Computed values

Within rev-vdW-DF2//r2SCAN+rVV10, 1,3-diisopropyltriazene adsorbed on hydroxylated α-Al2O3(0001), with 15.3 bridging OH per nm² (adsorbed without dissociation, 0.73/nm²) (remark: not checked against measurements) is found to have a binding energy to the surface (negative if bound) of -1.04 eV.

the elementary reaction *Al(acac)I2 → *Al(acac)I + *I over Al/Rh-terminated RhAl(110) (acac: acetylacetonate) was studied in optB88-vdW//rev-vdW-DF2 (remark: the same calculation in rev-vdW-DF2 missed its lab check; the barrier may be too low, as DFT didn't follow the whole path), where its transition-state energy referenced to the vapour-phase reactant equals -2.88 eV.

Within detailed balance with unit sticking on rev-vdW-DF2, CH2CHOH adsorbed on W(110) (remark: this method missed its lab check on binding energies) is found to have a log10(kd/s⁻¹) for desorption at 200 °C of -3.1, a log10(kd/s⁻¹) for desorption at 300 °C of 0.6 and a log10(kd/s⁻¹) for desorption at 400 °C of 3.2.

The band of the symmetric C-H stretch of CH3 bonded to Si (8 modes per cell) on α-cristobalite SiO2(101) with 4.9 Si-CH3 per nm² (1.6 nm² supercell) was studied in GGA-PBEsol (remark: such values missed their lab check in r2SCAN+rVV10), where its harmonic freq. (intensity-weighted avg.) equals 2960 cm^-1.